Calculated properties

crystal & space group & case & functional & remark & result \\
\hline
CoPd2PtS6 & R-3 & - & r2SCAN meta-GGA & - & energy of formation -0.28 eV/atom \\
TaMoSi2C4 & P3m1 & P3m1 order with 10% unlike pairs & DFT (PBEsol) & - & energy of formation 0.14 eV/atom \\
Mg2Se4Sn & Fd-3m & biaxial ε_∥ = +1.6%, (001) plane & PET-OMAD-S+D3(BJ) (machine-learned potential) & - & energy relative to the unstrained cell 2.351 meV/atom; mean in-plane stress, positive in tension 1.065 GPa \\
Pb2S3Sn & P-3m1 & - & LAK & - & calculated band gap 0.83 eV \\
PdCo4 & C2/m & - & RPA@PBEsol & doubtful: it includes the strain energy of another functional's geometry & energy of formation -0.01 eV/atom \\
Br6CdPb2 & R-3m & - & rVV10 & - & energy of formation -1.14 eV/atom \\
paraelectric Al2BaO4 & - & biaxial ε_∥ = +1.2%, (0001) plane & rigid-ion Morse (force field) & - & energy relative to the unstrained cell 2.188 meV/atom; mean in-plane stress, positive in tension 1.938 GPa \\
CuO8Sb2Sr2 & C2/m & - & rSCAN & - & calculated band gap 0.00 eV \\
LaMnAl6 & P4/mmm & no spin & WC & - & density of states within about 0.4 eV of the Fermi level 0.805 states/eV per atom \\
PbSeTe2Zn2 & P3m1 & - & TASK & - & calculated band gap 1.46 eV \\
IrO6Sc3 & R-3 & - & HSE06 hybrid DFT & - & calculated band gap 3.87 eV \\
AuIn2Ir11Sc2 & I4/mmm & - & DFT (PBEsol) & - & energy of formation -0.22 eV/atom \\
C14H14Cl2N2OZn & P-1 & at 2 GPa & r2SCAN meta-GGA & doubtful & hole mass (harmonic mean over directions) 1.781 m_e \\
Ba4SSe3 & Cmmm & - & DFT (PBEsol) & - & lowest optical phonon at the zone centre (negative if imaginary) 53.53 cm⁻¹ \\
Al2Ba2MnO6 & R-3m & - & SevenNet-l3i5 (machine-learned potential) & without LO-TO splitting & top optical phonon 871 cm-1 \\
Bi3CsRb & Fmmm & - & PET-OMAD-S (machine-learned potential) & - & lowest optical phonon at the zone centre (negative if imaginary) 21.48 cm⁻¹ \\
LaFeIrSn2 & I-4m2 & - & DFT (PBEsol) & not the ground state & net moment 0.38 μB/atom \\
Au2CuTe4Ti & I-42m & - & r2SCAN+SOC & - & volume 29.0 Å³/atom \\
AlFe3N4 & R3m & - & MACE-MPA-0 (machine-learned potential) & - & energy of formation -0.29 eV/atom \\
BaSrIn2 & R3m & - & r2SCAN meta-GGA & - & elastic constant C13 12.89 GPa; elastic constant C33 17.22 GPa; elastic constant C44 18.06 GPa; Poisson's ratio (Hill average) 0.231; longitudinal speed of sound in a polycrystal 2.701 km/s; transverse speed of sound in a polycrystal 1.597 km/s \\
Mn4P3 & C2/m & at 3 GPa & r2SCAN meta-GGA & - & calculated band gap 0.00 eV \\
Ag3Fe & Pm-3m & - & WC & not the ground state & elastic Debye temperature 158.1 K \\
Au2InSn & Pmmn & P21/m starting geometry & optB88-vdW & doubtful: it includes the strain energy of another functional's geometry & energy of formation -0.11 eV/atom \\
Hg2MgSe4Zn & Ama2 & - & DFT (PBEsol) & - & density 6.319 g/cm³; mean distance to the nearest neighbour 2.530 Å; lattice constant a 8.399 Å; lattice constant b 8.417 Å; lattice constant c 12.00 Å \\